Simulation summary

crystal	symmetry	case	method	remark	ionisation energy [eV]
trigonal WSSe	P3m1, #156	two-dimensional crystal, 1-layer	r2SCAN+D3(BJ)	doubtful	6.0
rhombohedral Pb5S4Se (11-20) surface	R-3m, #166	d_slab = 8.4 Å	DFT-PBEsol	-	4.6
alpha-cristobalite-like carbon dioxide (100) surface	P4_12_12, #92	d_slab = 8.0 Å	DFT (LDA)	-	8.5
bismuth(III) bromide	-	two-dimensional crystal	DFT (r2SCAN)	-	7.5
alpha-cristobalite GeO2	P41212	(001) surface, 9.1 Å film	DFT-PBE	-	8.1
InGaNAs	P3m1	(11-20) surface, 3.7 Å film	DFT-PBE	-	5.1
hexagonal-diamond germanium (10-10) surface	-	H-terminated 13.8 Å slab	LAK	-	4.4
rhombohedral InGaSSe	R3m, #160	two-dimensional crystal, 4 monolayers	PBE+D3(BJ)	doubtful	4.5
wurtzite boron nitride (11-20) surface	-	d_slab = 5.1 Å	DFT-PBEsol	-	6.6
antifluorite dimagnesium stannide (111) surface	Fm-3m, #225	d_slab = 3.9 Å	DFT-PBEsol	-	3.7
rhombohedral K4ZnP2 (11-20) surface	R-3m, #166	d_slab = 13.9 Å	DFT-PBE	-	2.2
cesium hydrogen fluoride	-	(100) thin film, film thickness ~9 Å, plane indexed on the ordered lattice	revTPSS	-	7.5